Calculations on a free-standing [111] nanowire (d = 0.81 nm) of IrAl in Pm-3m, no. 221 (20 atoms per unit cell, composition Al10Ir10) with r²SCAN yield a mean change in bond length on relaxing from the ideal cut of -1.6 % and a largest distance between nuclei across the wire of 7.1 Å.